DFT results

Crystal  Space group  Case  Method  Remark  Result
monoclinic InIrO₄  P2₁/c, monoclinic  substitutional nitrogen on the oxygen site (next to 2 In and 1 Ir), site fraction 1/16  HISS  -  electronic DOS in a window of about ±0.4 eV centered on the Fermi energy 0.118 states/eV per atom
(100) tetragonal GaAg₃Pd₄ surface  I4/mmm, tetragonal  4.2 Å thin film  DFT-r2SCAN  -  work function φ 4.64 eV
orthorhombic Li₂CsSb  Pmmn, orthorhombic  neutral antimony vacancy, 32-atom simulation cell  DD-RSH-CAM  -  computed max. energy gap near E_F 0.615 eV; net spin magnetisation per cell 1 Bohr magnetons; largest local spin magnetic moment μ_spin 0.012 Bohr magnetons
Ba2AuSb  Fm-3m  (110) surface, 11.5 Å film  DFT-PBEsol  -  surface energy 0.49 J/m2
(010) monoclinic AuYSrSe₃ surface  P2₁/m, monoclinic  6.1 Å thin film  r²SCAN+D3(BJ)  -  valence band maximum below the vacuum level 4.58 eV
CaInGaF6  P312  -  SCAN+rVV10  -  computed max. energy gap near E_F 4.441 eV; computed energy separation between the highest filled and lowest empty states 4.441 eV
A15 AuTi₃  -  substitutional erbium on the titanium site, site fraction 1/24  SCAN+rVV10  doubtful: the cells may be in different spin or electronic states, so their differences needn't come from the stated change  electronic DOS in a window of about ±0.4 eV centered on the Fermi energy 0.885 states/eV per atom
(101) tetragonal Ti₂Ba₃O₆ surface  I4/mmm, tetragonal  7.8 Å thin film  DFT-HSE06  doubtful: it includes the strain energy of another functional's geometry  surface energy 0.84 J/m2